{"formula": "K2SnBr4", "sg": "C2/m", "case": "(100) surface, 12.4 Å film", "xc": "HISS", "CBM depth below vacuum [eV]": 3.3}